| compound | space group | case | functional | remark | valence band maximum below the vacuum level [eV] |
|---|---|---|---|---|---|
| PbFCl-type LaSF | - | (1 1 1) facet, La termination above S, from the bulk band edges | r2SCAN | - | 4.62 |
| monoclinic Be2Sn2As3P | C2, monoclinic | (1 0 0) facet, a half layer of As termination above BeSn, from the bulk band edges | r2SCAN | - | 5.24 |
| orthorhombic NiFeO(PO4) | Pnma, orthorhombic | (0 1 0) facet, a half layer of Ni termination above O, from the bulk band edges | r²SCAN+U | - | 6.95 |
| tetragonal ordered Cd0.5Zn0.5Te | I-42d, tetragonal | (1 0 1) facet, a half layer of Te termination above Zn, from the bulk band edges | r²SCAN+rVV10 | - | 5.87 |
| monoclinic Ag2Ga2TeSe3 | C2, monoclinic | (0 0 1) facet, Se termination above Ga, from the bulk band edges | HSE06 | - | 5.95 |
| orthorhombic Cs4Zn3F10 | Cmce, orthorhombic | (1 1 1) facet, CsF2 termination above CsF, from the bulk band edges | HSE06 | - | 7.47 |
| orthorhombic GeSe2 | Fdd2, orthorhombic | (0 1 0) facet, a half layer of Se termination above Ge, from the bulk band edges | HSE06 | - | 6.96 |
| hexagonal Ba3ZnRu2O9 | P6_3/mmc, hexagonal | (0001) facet, a half layer of Zn termination above 3 O, from the bulk band edges | HSE06 | - | 5.55 |
| monoclinic KDy(CO3)2 | C2/c, monoclinic | (1 1 -1) facet, O (out of CO2) termination above CO (out of CO2) and K, from the bulk band edges | r2SCAN | 4f levels left out | 6.80 |
| orthorhombic BaCuScSe3 | Cmcm, orthorhombic | (1 0 0) facet, BaCuScSe3 termination above BaCuScSe3, from the bulk band edges | r2SCAN | - | 4.08 |
| orthorhombic BaSrCu2O4 | Amm2, orthorhombic | (1 0 0) facet, SrCuO2 termination above BaCuO2, from the bulk band edges | r2SCAN | - | 4.10 |
| orthorhombic Y2CrS4 | Pca2_1, orthorhombic | (0 1 0) facet, S (out of YCrS3) termination above YCrS2 (out of YCrS3) and Y, from the bulk band edges | HSE06 | - | 5.64 |
| monoclinic BaBi2F8 | C2/m, monoclinic | (0 0 1) facet, a half layer of BaF2 termination above F, from the bulk band edges | HSE06 | - | 7.38 |
| tetragonal BaLa2PdO5 | P4/mbm, tetragonal | (1 1 0) facet, a half layer of Ba2O2 termination above La, from the bulk band edges | HSE06 | - | 4.27 |
| triclinic AgP15 | P-1, triclinic | (0 0 1) facet, P termination above 2 P, 2 P, P and P, from the bulk band edges | HSE06 | - | 5.51 |
| orthorhombic BaMn2O3 | Immm, orthorhombic | (0 1 1) facet, a half layer of Ba termination above O, from the bulk band edges | r²SCAN+U | - | 2.35 |
| monoclinic Rb3VO(CO3)(O2)2 | Cm, monoclinic | (0 1 0) facet, Rb termination above O, from the bulk band edges | r2SCAN | - | 4.08 |
| tetragonal Cu2InGaSe4 | I-42m, tetragonal | (0 0 1) facet, a half layer of Cu termination above 2 Se, from the bulk band edges | HSE06 | - | 5.23 |
| monoclinic Na3HoCl6 | P2_1/c, monoclinic | (0 1 0) facet, Cl termination above Cl, from the bulk band edges | HSE06 | 4f levels left out | 8.62 |
| triclinic Ag2F5 | P-1, triclinic | (1 0 -2) facet, F termination above F and F, from the bulk band edges | r2SCAN | - | 8.38 |
| huangite (CaAl6(SO4)4(OH)12) | - | (0001) facet, O (out of 4 O) termination above S, 3 O (out of 4 O) and 3 H, from the bulk band edges | HSE06 | - | 10.05 |
| rhombohedral KErTe2 | R-3m, rhombohedral | (10-14) facet, Te termination above KEr, from the bulk band edges | r²SCAN+rVV10 | 4f levels left out | 4.68 |
| rhombohedral CrWF6 | R-3, rhombohedral | (10-14) facet, F termination above F and CrWF2, from the bulk band edges | r²SCAN+U | - | 6.59 |
| monoclinic Sr2RhF7 | P2_1/c, monoclinic | (1 0 2) facet, 4 F termination above F, from the bulk band edges | r2SCAN | - | 6.94 |
| monoclinic IrP2 | P2_1/c, monoclinic | (0 1 0) facet, P termination above Ir, from the bulk band edges | HSE06 | - | 6.10 |
| hexagonal LiSrP | P6_3/mmc, hexagonal | (0001) facet, a half layer of LiP termination above Sr, from the bulk band edges | HSE06 | - | 4.30 |
| Pb7SnTe8 | Fm-3m | (100) surface, ending in Pb3SnTe4 over Pb4Te4, from the bulk band edges | r²SCAN+rVV10 | - | 4.30 |
| gamma-Y2Si2O7 | - | (0 1 1) facet, YO termination above O, from the bulk band edges | HSE06 | - | 7.05 |
| monoclinic SrB2S4 | P2_1/c, monoclinic | (1 2 0) facet, 2 S termination above SrS, from the bulk band edges | r2SCAN | - | 5.61 |
| orthorhombic Eu2PdH4 | Pnma, orthorhombic | (0 1 0) facet, H termination above Eu2PdH2, from the bulk band edges | HSE06 | - | 3.60 |
| cubic VIrGe | F-43m, cubic | (3 1 1) facet, Ir termination above Ge, from the bulk band edges | HSE06 | - | 5.09 |
| cubic ErPtSb | F-43m, cubic | (1 0 0) facet, Pt termination above ErSb, from the bulk band edges | r2SCAN | 4f levels left out | 4.16 |